- Ti3GeO8 in Cmmm: DFT (r2SCAN) compression modulus 239 GPa
- CoPt$_{5}$ in P4/mmm: DFT (r2SCAN) formation energy of the most stable exchange antisite pair -0.47 eV
- Hf$_{5}$Al$_{3}$N in P6$_{3}$/mcm, (11$\bar{2}$0) facet: DFT (r2SCAN) surface formation energy 2.14 J/m²
- SrCdHf7O16 in R3: DFT (r2SCAN) compression modulus 197 GPa
- PbAlO(BO3) in Pnma: a search for surface states (r2SCAN) (remark: may differ on a face or cut of like energy) computed surface electronic gap from a semilocal exchange-correlation functional 2.08 eV
- ordered AgGa$_{0.5}$Al$_{0.5}$Te$_{2}$ in I$\bar{4}$: DFT (r2SCAN) ΔH$_{f}$ -0.39 eV per atom
- Ir$_{2}$Si in Pnma: DFT (r2SCAN) compression modulus 303 GPa
- Y$_{2}$PdGe in P2$_{1}$/m: DFT (r2SCAN) magnetic moment 0.00 Bohr magnetons per atom